Calculated properties

We ran HSE06+SOC on Na2AuBi [Cmcm] and found that its σ/τ (undoped, 300 K) is 0.0023 ×10¹⁸ per Ω m s, its σ/τ (undoped, 600 K) is 0.26 ×10¹⁸ per Ω m s and its σ/τ (undoped, 900 K) is 1.6 ×10¹⁸ per Ω m s. We ran r2SCAN+SOC on RbAg3S2 [C2/m] (remark: The undoped crystal's own electrons and holes change the coefficient by 10 μV/K or more up to 10¹⁸ per cm³ at 600 K and up to 10¹⁹ at 900 K, and the second set's often at heavier doping and lower temperature too. Those values, of which some even have their sign reversed, hang on the gap, and on giving electrons and holes the same relaxation time. r2SCAN usually makes a gap too narrow. HSE06 gives these bands a gap of 1.15 eV) and found that its σ_3/τ (undoped, 300 K) is 2e-05 ×10¹⁸ per Ω m s, its σ_3/τ (undoped, 600 K) is 0.015 ×10¹⁸ per Ω m s and its σ_3/τ (undoped, 900 K) is 0.17 ×10¹⁸ per Ω m s. When HoAgSn [P63mc] is calculated with HSE, the intrinsic a-axis conductivity per unit relaxation time (σ_a/τ) at T = 300 K is 110 ×10¹⁸ per Ω m s, the intrinsic a-axis conductivity per unit relaxation time (σ_a/τ) at T = 600 K is 110 ×10¹⁸ per Ω m s, the intrinsic a-axis conductivity per unit relaxation time (σ_a/τ) at T = 900 K is 110 ×10¹⁸ per Ω m s, the undoped conductivity σ along lattice vector c divided by scattering time τ at 300 K is 42 ×10¹⁸ per Ω m s, the undoped conductivity σ along lattice vector c divided by scattering time τ at 600 K is 43 ×10¹⁸ per Ω m s and the undoped conductivity σ along lattice vector c divided by scattering time τ at 900 K is 45 ×10¹⁸ per Ω m s. When BaAsF [Cmcm] is calculated with HSE06+SOC, the intrinsic a-axis conductivity per unit relaxation time (σ_a/τ) at T = 300 K is 120 ×10¹⁸ per Ω m s, the intrinsic a-axis conductivity per unit relaxation time (σ_a/τ) at T = 600 K is 120 ×10¹⁸ per Ω m s, the intrinsic a-axis conductivity per unit relaxation time (σ_a/τ) at T = 900 K is 120 ×10¹⁸ per Ω m s, the σ_b/τ (undoped, 300 K) is 0.42 ×10¹⁸ per Ω m s, the σ_b/τ (undoped, 600 K) is 0.42 ×10¹⁸ per Ω m s and the σ_b/τ (undoped, 900 K) is 0.41 ×10¹⁸ per Ω m s. We ran r2SCAN+SOC on Zr2FePdSb2 [I-42d] (remark: The undoped crystal's own electrons and holes change the coefficient by 10 μV/K or more up to 10¹⁸ per cm³ at 600 K and up to 10¹⁹ at 900 K, and the second set's often at heavier doping and lower temperature too. Those values, of which some even have their sign reversed, hang on the gap, and on giving electrons and holes the same relaxation time. HSE06 gives these bands a gap of 1.12 eV) and found that its σ/τ (undoped, 600 K) is 0.0034 ×10¹⁸ per Ω m s and its σ/τ (undoped, 900 K) is 0.096 ×10¹⁸ per Ω m s. We ran r2SCAN+SOC on MgPt3O6 [Cmmm] (remark: The undoped crystal's own electrons and holes change the coefficient by 10 μV/K or more up to 10¹⁹ per cm³ at 600 K and up to 10²⁰ at 900 K, and the second set's often at heavier doping and lower temperature too. Those values hang on the gap, and on giving electrons and holes the same relaxation time. r2SCAN usually makes a gap too narrow. HSE06 gives these bands a gap of 1.21 eV) and found that its intrinsic a-axis conductivity per unit relaxation time (σ_a/τ) at T = 300 K is 0.00017 ×10¹⁸ per Ω m s, its intrinsic a-axis conductivity per unit relaxation time (σ_a/τ) at T = 600 K is 0.037 ×10¹⁸ per Ω m s, its intrinsic a-axis conductivity per unit relaxation time (σ_a/τ) at T = 900 K is 0.24 ×10¹⁸ per Ω m s, its σ_b/τ (undoped, 300 K) is 0.00016 ×10¹⁸ per Ω m s, its σ_b/τ (undoped, 600 K) is 0.040 ×10¹⁸ per Ω m s and its σ_b/τ (undoped, 900 K) is 0.27 ×10¹⁸ per Ω m s. We ran r2SCAN+SOC on GeSbS [Pnna] and found that its intrinsic a-axis conductivity per unit relaxation time (σ_a/τ) at T = 900 K is 0.00049 ×10¹⁸ per Ω m s, its σ_b/τ (undoped, 900 K) is 0.00065 ×10¹⁸ per Ω m s and its undoped conductivity σ along lattice vector c divided by scattering time τ at 900 K is 0.00067 ×10¹⁸ per Ω m s. When In2AlSb3 [I-4m2] is calculated with HSE06+SOC, the intrinsic a-axis conductivity per unit relaxation time (σ_a/τ) at T = 600 K is 0.0023 ×10¹⁸ per Ω m s, the intrinsic a-axis conductivity per unit relaxation time (σ_a/τ) at T = 900 K is 0.044 ×10¹⁸ per Ω m s, the undoped conductivity σ along lattice vector c divided by scattering time τ at 600 K is 0.0019 ×10¹⁸ per Ω m s and the undoped conductivity σ along lattice vector c divided by scattering time τ at 900 K is 0.036 ×10¹⁸ per Ω m s.